Calculated properties

compound  space group  method  remark  result  observed
NaCe(SO4)2·H2O  P3_2, #145  r2SCAN+U  the magnetic order is undecided  largest atomic moment 0.95 μB; magnetisation 0.06 T; lead of parallel spins over the best other order 0.0 meV per magnetic atom  -
VInO3  Pnma, #62  r2SCAN+U  the magnetic order is undecided  largest atomic moment 1.53 μB; magnetisation 0.00 T; lead of parallel spins over the best other order -1 meV per magnetic atom  -
TlLa3  Pm-3m, #221  r2SCAN  the magnetic order is undecided  largest atomic moment 0.23 μB; magnetisation 0.09 T; size of the spin polarisation at Fermi level 17 %; lead of parallel spins over the best other order 3 meV per magnetic atom  -
KCo2Se3  P21/m  r2SCAN  -  largest atomic moment 2.14 μB; magnetisation 0.00 T; lead of parallel spins over the best other order -36 meV per magnetic atom  -
GaCoFe3  Cm, #8  r2SCAN+rVV10  -  largest atomic moment 2.90 μB; magnetisation 1.87 T; size of the spin polarisation at Fermi level 26 %; lead of parallel spins over the best other order 57 meV per magnetic atom  -
VTa2O6  P4_2/mnm, #136  r2SCAN+rVV10  -  largest atomic moment 2.04 μB; magnetisation 0.00 T; lead of parallel spins over the best other order -17 meV per magnetic atom  -
SnLa3Si  Cmmm, #65  r2SCAN  -  largest atomic moment 0.12 μB; magnetisation 0.00 T; size of the spin polarisation at Fermi level 0.00 %; lead of parallel spins over the best other order -48 meV per magnetic atom  -
CrNbGe  P-62m, #189  r2SCAN  -  largest atomic moment 2.68 μB; magnetisation 0.59 T; size of the spin polarisation at Fermi level 69 %; lead of parallel spins over the best other order 32 meV per magnetic atom  -
tetragonal spinel Cr2FeO4  -  r2SCAN+U  -  largest atomic moment 3.32 μB; magnetisation 0.31 T; lead of parallel spins over the best other order -38 meV per magnetic atom  Cr2FeO4 (spinel, Fd-3m): saturation moment per atom = 0.11 μB
Zn3Ni5  Cmmm, #65  r2SCAN  -  largest atomic moment 0.45 μB; magnetisation 0.15 T; size of the spin polarisation at Fermi level 52 %; lead of parallel spins over the best other order 41 meV per magnetic atom  -
RuInO4  P2_1/c, #14  r2SCAN  -  largest atomic moment 1.43 μB; magnetisation 0.00 T; lead of parallel spins over the best other order -129 meV per magnetic atom  -
OsMn  P-6m2, #187  r2SCAN  -  largest atomic moment 3.28 μB; magnetisation 0.00 T; size of the spin polarisation at Fermi level 0.00 %; lead of parallel spins over the best other order -283 meV per magnetic atom  -
Sm2FeGe4  Amm2  PBEsol  4f moments left out; the magnetic order is undecided  largest atomic moment 0.60 μB; magnetisation 0.00 T; size of the spin polarisation at Fermi level 0.00 %; lead of parallel spins over the best other order -2 meV per magnetic atom  -
Ga2Co3V3  R3m, #160  r2SCAN  -  largest atomic moment 1.55 μB; magnetisation 0.00 T; size of the spin polarisation at Fermi level 0.00 %; lead of parallel spins over the best other order -15 meV per magnetic atom  -
FeCo3  P-6m2  r2SCAN  -  largest atomic moment 2.82 μB; magnetisation 2.13 T; size of the spin polarisation at Fermi level 70 %; lead of parallel spins over the best other order 117.7 meV per magnetic atom  -
Ti2MgO4  I4_1/a, #88  r2SCAN+U  -  largest atomic moment 0.66 μB; magnetisation 0.00 T; lead of parallel spins over the best other order -10 meV per magnetic atom  -
Na4Ni5O10  P-1  r2SCAN+U  the magnetic order is undecided  largest atomic moment 1.66 μB; magnetisation 0.00 T; lead of parallel spins over the best other order -4 meV per magnetic atom  -
W2FeB2  P4/mbm  r2SCAN  -  largest atomic moment 2.39 μB; magnetisation 0.00 T; size of the spin polarisation at Fermi level 0.00 %; lead of parallel spins over the best other order -63 meV per magnetic atom  -
TaFe3Sr3Si2O14  P321, #150  r2SCAN+U  the magnetic order is undecided  largest atomic moment 3.82 μB; magnetisation 0.19 T; lead of parallel spins over the best other order -22 meV per magnetic atom  -
Co5MoTi6  Immm, #71  r2SCAN  -  largest atomic moment 1.35 μB; magnetisation 0.22 T; size of the spin polarisation at Fermi level 60 %; lead of parallel spins over the best other order 47 meV per magnetic atom  -
Fe3B2  P4/mbm, #127  r2SCAN  -  largest atomic moment 2.67 μB; magnetisation 1.90 T; size of the spin polarisation at Fermi level 32 %; lead of parallel spins over the best other order 125 meV per magnetic atom  -
V7Ta3Si6  P-62m, #189  r2SCAN  -  largest atomic moment 1.13 μB; magnetisation 0.17 T; size of the spin polarisation at Fermi level 13 %; lead of parallel spins over the best other order 11 meV per magnetic atom  -
V3PaO6  R3, #146  r2SCAN+rVV10  -  largest atomic moment 1.88 μB; magnetisation 0.20 T; lead of parallel spins over the best other order -79 meV per magnetic atom  -
AlFeSi  P4mm, #99  r2SCAN  -  largest atomic moment 0.83 μB; magnetisation 0.00 T; size of the spin polarisation at Fermi level 0.00 %; lead of parallel spins over the best other order -7 meV per magnetic atom  -